[HSE06] C dangling bond back-bonded to three Si atoms near the interface of SiO₂ on the polar faces of 4H-SiC (model 4), depth 1.0 Å in the 4H-SiC, SiO₂ on C-face (0001̄), interface 2 (remark: one site in one model; this method missed its lab check): isotropic C-13 hyperfine coupling of the atom with the most spin (charge state 0) = 107.8 MHz